Simulation summary

Compound & Symmetry & Theory & Volume-normalised absorption cross-section of a small spherical particle in water over 400–700 nm [μm²/μm³] & Volume-normalised absorption cross-section of a small spherical particle in water over 700–1350 nm [μm²/μm³] \\
\hline
orthorhombic Sr$_{3}$Pd$_{2}$Au$_{2}$Si$_{4}$ & Immm & r2SCAN & 28 & 9.6 \\
orthorhombic Ni$_{2}$InTe & Pbcm & r2SCAN & 17 & 5.8 \\
tetragonal YbGa$_{5}$ & I4/mmm & r2SCAN & 9.5 & 3.7 \\
hexagonal Mg$_{6}$RhSn$_{2}$ & P$\bar{6}$2m & r2SCAN & 12 & 4.1 \\